Simulation summary

According to r2SCAN, Cu2Tl2GeTe4 in Fmm2 has a compression modulus of 31 GPa.
At the r2SCAN+rVV10 level, Al16Rh7Sc6 (311) in Fm-3m shows a surface energy per unit area of 2.00 J m-2.
At the r2SCAN level, NiMgHo in Cmcm (remark: 4f moments left out) shows a magnetic moment per atom of 0.00 μB/atom.
At the r2SCAN level, Cu4Sr3Ge4 in Immm shows a compression modulus of 68 GPa.